optB88-vdW//rev-vdW-DF2 gives the dissociation of adsorbed BH₃ into adsorbed BH₂ and H on N(CH₃)₂-precovered Mo(110) (4.5 N(CH₃)₂ per nm²) (1.12 nm² cell) (remark: the same calculation in rev-vdW-DF2 missed its lab check on clean surfaces' barriers; the layer rearranges into a higher form than its reference, and a lower one may exist) an ETS − EIS, with the adsorbed reactant as initial state of 0.25 eV, a reverse activation barrier from the separately adsorbed products of 0.39 eV and an ETS(covered) − ETS(clean), both relative to the gas phase of 0.43 eV.
r2SCAN meta-GGA gives Hf diffusing by the vacancy mechanism in zirconium in P6₃/mmc, no. 194 (on Zr's site, paired with a vacancy of Zr) (remark: not checked against measurements) a migration barrier within the (001) plane of 0.95 eV, an upper bound on the 3D migration barrier of 1.05 eV, a maximum saddle-point energy of the dopant-moving jumps, with the lowest dopant–vacancy pair as zero of 0.95 eV and a vacancy–solute binding energy, positive for attraction of 0.01 eV.
ωB97M-V//ωB97X-D3(BJ) gives the gas-phase dissociative electron attachment e⁻ + ScCl2(NMe2) → ScCl2 + NMe2⁻ (remark: not checked against measurements; unsure, as CCSD(T) disagrees) a thermochemical threshold Eth(0 K) of 3.35 eV.
rev-vdW-DF2 predicts that the reaction Rh(MeCp)* + O* → Rh* + cyclo[C(CH3)(O)CHCHCHCH]* on Rh(100) (remark: this method puts whole depositions too far uphill; a ligand is bound by another atom than usual; an adsorbate's ring lies on the surface, and has nearly left its metal) has a reaction energy relative to isolated adsorbed species, without coadsorbate interactions of 0.56 eV.